perturbation theory (r²SCAN) predicts that the magnesium zinc telluride MgZn2Te3 (space group Imm2) has an electronic permittivity, as AMSET was given it of 6.7.
perturbation theory (r²SCAN) gives Na2O3Si (space group Cmc2_1) an electronic permittivity, as AMSET was given it of 2.3.
perturbation theory (r²SCAN) gives the magnesium zinc sulfide Mg2ZnS3 (space group Cc) an electronic permittivity, as AMSET was given it of 4.2.
perturbation theory (r²SCAN+U) predicts that PbCu2O2 (space group C2/c) has an electronic permittivity, as AMSET was given it of 7.0.
perturbation theory (r²SCAN) predicts that Ag2CdSnTe4 (space group I-4) (temperature: 900, bands: hse06, carriers: electrons, doping: 19) has an electronic permittivity, as AMSET was given it of 11.2.
perturbation theory (r²SCAN) predicts that Ba3(AsO4)2 (space group R-3m) has an electronic permittivity, as AMSET was given it of 3.3.
perturbation theory (r²SCAN) gives chalcopyrite As2MgSn an electronic permittivity, as AMSET was given it of 9.6.
perturbation theory (r²SCAN) predicts that AsRuTe (space group P2_1/c) has an electronic permittivity, as AMSET was given it of 17.9.
perturbation theory (r²SCAN) gives CdCu2Se2SiTe2 (space group C2) (temperature: 600, bands: hse06, carriers: electrons, doping: 19) an electronic permittivity, as AMSET was given it of 9.7.
perturbation theory (r²SCAN) predicts that the barium zinc antimonide Ba2ZnSb2 (space group Ibam) has an electronic permittivity, as AMSET was given it of 10.1.
perturbation theory (r²SCAN) gives half-Heusler RhSnTa an electronic permittivity, as AMSET was given it of 18.3.
perturbation theory (r²SCAN) gives As3CsO12Sn2 (space group R-3) (temperature: 900, bands: hse06, carriers: holes, doping: 19) an electronic permittivity, as AMSET was given it of 3.2.
perturbation theory (r²SCAN) predicts that BeCu2SiTe4 (space group I-4) (temperature: 600, bands: hse06, carriers: holes, doping: 19) has an electronic permittivity, as AMSET was given it of 10.5.
perturbation theory (r²SCAN) gives the sodium thallium telluride NaTl3Te2 (space group C2/m) an electronic permittivity, as AMSET was given it of 9.6.
perturbation theory (r²SCAN) predicts that K2Sn2O3 (space group I213) has an electronic permittivity, as AMSET was given it of 4.7.
perturbation theory (r²SCAN) gives GeInTe3 (space group R-3) (temperature: 900, bands: hse06, carriers: electrons, doping: 19) an electronic permittivity, as AMSET was given it of 11.8.